Simulation summary

| Formula | Case | Method | Remark | Result |
|---|---|---|---|---|
| single Br atom on suspended graphene containing a double vacancy | at the penetration transition state | HSE06-D3(BJ) on r2SCAN+rVV10 geometries | bonds of the sheet break open | total spin magnetic moment 1 μ_B |
| an N vacancy near the interface of Al2O3 on Al0.25Ga0.75N(0001) | 3.5 Å into the Al0.25Ga0.75N from interface 2, the N face, (000-1), of Al0.25Ga0.75N against Al2O3, at a site bonded to 4 Ga | HSE06 hybrid DFT | one site in one model | total spin moment in charge state +2 1 μ_B; minimum Ga–Ga distance across the vacancy (q = +2) 3.42 Å; Hirshfeld spin population of the most spin-polarized atom, Ga, charge state +2 0.18 μ_B |
| V_O defect in the interface region of Al2O3 on Ge(001) | Al2O3/Ge(001) interface 1 (upper Ge face), 0.4 Å into the a-Al2O3, site coordinated by 1 Al and 2 Ge | HSE06 hybrid DFT | one site in one model | total spin moment in charge state 0 0.00 μ_B; minimum Ge–Ge distance across the vacancy (q = 0) 2.61 Å |
| Hf_In near the a-HfO2/a-In2O3 interface | z = 1.2 Å into a-In2O3 (z = 0 at interface 1), bonding neighbors: 5 O | HSE06 hybrid DFT | one site in one model | total spin moment in charge state +1 0.00 μ_B; length of the shortest bond formed by the Hf atom, with O, charge state +1 2.041 Å; intrinsic atomic orbital charge, Hf atom, q = +1 1.59 e |
| a Si dangling bond (backed by two Si and one Ge) with added O near the interface of SiO2 on Si0.5Ge0.5(001) strained to Si | 0.8 Å into the Si0.5Ge0.5 from interface 2 | HSE06 hybrid DFT | one site in one model; the passivant also bonds to other atoms | total spin moment in charge state -1 0.00 μ_B; length of the shortest bond formed by the O atom, with Si, charge state -1 1.598 Å; intrinsic atomic orbital charge, O atom, q = -1 -0.90 e |
| one H atom on free-standing single-layer 1H-WSe2 with an opposite-face Se divacancy of minimal separation | where it comes down on the surface | rev-vdW-DF2 on r2SCAN+rVV10 geometries | - | total spin magnetic moment 1 μ_B |
| V_N–S pair near the Si3N4/GaN heterointerface on the polar faces | 1.4 Å inside GaN from interface 1, Si3N4/GaN on the (0001) Ga face | HSE06 hybrid DFT | one site in one model | total spin moment in charge state +1 0.00 μ_B; length of the shortest bond formed by the S atom, with Ga, charge state +1 2.235 Å; intrinsic atomic orbital charge, S atom, q = +1 -0.14 e |
| N occupying a lattice site of Si with additional H near the interface between a film of HfO2 and its Si(001) substrate | top interface HfO2/Si(001), no. 1, 1.8 Å on the Si side | HSE06 hybrid DFT | one site in one model; its depth differs with its charge | total spin moment in charge state 0 0.00 μ_B |